Calculated properties

triclinic Ag4S2SeTe3Ti2 [P1] | GGA-PBEsol (remark: without LO-TO splitting) | maximum zone-center phonon frequency (no LO-TO splitting) 401 1/cm
Ti3Zr [P-6m2] | r²SCAN | V/N 18.8 Å³ per atom
rhombohedral Cu3GeZn2 [R-3m], keeping the Mg2Cu3Ge lattice | SG4 | electronic density of states near the Fermi level (within about 0.2 eV) 0.290 states/eV per atom
InGaPSb [P3m1], -1% biaxial strain in the (0001) plane | LDA (VWN) | electronic density of states near the Fermi level (within about 0.2 eV) 0.180 states/eV per atom | mean magnitude of the group velocity on the Fermi surface 3.454 10⁵ m/s
orthorhombic AgAuZn2Zr2 [Amm2] | HISS | V/N 17.8 Å³ per atom
La3CdAl3Ge2 [P-62m] | PET-MAD-S 1.6 (machine-learned potential) | single-crystal elastic constant C44 45.05 GPa | polycrystalline Poisson's ratio ν (Hill average) 0.322 | polycrystalline longitudinal sound velocity 4.199 km/s | transverse sound velocity v_t of the polycrystalline aggregate 2.152 km/s | Θ_D (elastic) 249.1 K
tetragonal CCaInY2 [P4/mmm] | GGA-PBEsol | formation enthalpy -0.38 eV/atom
tetragonal CNNbV [I4_1md] | mBEEF | V/N 9.9 Å³ per atom